Computed values

We ran PBEsol ΔSCF on HSE06 geometries on a Si atom (bonded to 3 Si at 2.37 to 2.53 Å; 2.0 Å from the defect's centre; 3.0 Å into the Si from the interface) at a Si vacancy (charge 0; 4.8 Å into the Si from the interface) in a stack of SiO2-on-silicon system with (110) substrate orientation (remark: atoms' shifts narrowly missed their lab check; one small model of the interface; the frozen core made Si's shifts 12% too large in test molecules) and found that its ΔBE(Si 2p) vs. the interior mean of defect-free Si is 0.17 eV, its ΔE_init(Si 2p) relative to the mean binding energy inside the defect-free Si is 0.54 eV and its final-state contribution to the Si 2p core-level shift relative to the mean line inside defect-free Si is -0.37 eV.